Formula, Symmetry, System, Functional, Remark, Result
L12 VRh3, -, "(3 1 1) slab, slab thickness = 6.8 Å", r2SCAN, -, work function 4.5 eV
TaCo4Ga3, No. 139, "(1 0 0) slab, slab thickness = 4.1 Å", PBEsol+SOC, doubtful: it includes the strain energy of another functional's geometry, surface energy 2.0 J/m2
Hf6ZrC3N4, No. 12, "Vac(C)[0] defect (site 1 of 2), 42-atom host supercell", r2SCAN, -, mean outward shift of the defect site's first shell of neighbours 0.095 Å; largest shift of a host atom 0.109 Å
mullite-type Bi2Fe4O9, -, "F(O) defect (site 3 of 4), substituted fraction x = 1/18", r²SCAN+rVV10, not the ground state, net spin moment of the cell 39 μB; largest spin moment on one atom 3.986 μB
LaNb2Fe9, C2/m, "Ti substituting for Nb, 1 in 6", PBEsol, doubtful, substitution energy -0.4 eV
MgSn4Se5, No. 12, "Ga(Sn) defect (site 2 of 2), substituted fraction x = 1/12", PET-OMat-S (machine-learned potential), -, substitution energy 0.2 eV
CaGeP2O8, No. 15, "P(i)[0] defect, 48-atom host supercell", r2SCAN, -, net spin moment of the cell 1 μB; largest spin moment on one atom 0.250 μB
Y2CoMnO6, No. 14, -, r2SCAN, -, volume 11 Å³/atom
TiNiSb, F-43m, "(110) surface, 12.5 Å film", PBEsol, -, work function 4.4 eV
SrSbO2Cl, No. 11, "(1 1 0) slab, slab thickness = 10.5 Å", HISS, -, theoretical smallest direct gap 4.732 eV
V12Cr2FeRu, No. 139, -, PBEsol, -, energy of formation -0.1 eV/atom
In2Ga4Te5Se, No. 8, "nanosheet, 2-layer stack", mTASK, doubtful, ionization energy 5.0 eV
Ca2FeN2, No. 12, "(0 0 1) slab, slab thickness = 16.9 Å", PBEsol, not the ground state, work function 1.7 eV
NbRuCoAg, No. 47, -, r2SCAN, -, energy of formation 0.1 eV/atom
Sc5ZrAu4, No. 123, "(1 0 1) slab, slab thickness = 9.8 Å", r²SCAN+D3(BJ), -, surface energy 1.9 J/m2
Sc6GeS5, C2/m, "B substituting for S (site 3 of 3), 1 in 20", r2SCAN, -, density of states within about 0.4 eV of the Fermi level 0.392 states/eV per atom